With ωB97M-V/SMD//B3LYP-D4 with no outer waters, we obtain for [TeOF₆]²⁻(aq) (singlet complex with a pentagonal-bipyramidal structure) a lowest Te–F Wiberg bond index of 0.41, a maximum Te–F Wiberg bond index of 0.50 and a Te–oxo Wiberg bond index of 1.00.